Simulation summary

## TeSe₂ (space group #164), scheme: MBD, parts: layers
HSE06+TS (on r²SCAN+rVV10's structures) results
exfoliation energy in HSE06+TS: 16.5 meV/Å²